Calculations on Nb2Ir2In(100) in P4/mbm (11.5 Å slab) with HSE06 (remark: doubtful: it includes the strain energy of another functional's geometry) yield a surface energy per unit area of 2.47 J m-2.

With HISS, we obtain for the Mg_Co defect in D019 WCo3 (site fraction 1/18) a total magnetic moment per cell of 29.26 Bohr magnetons and a max. atomic spin moment ms of 2.075 Bohr magnetons.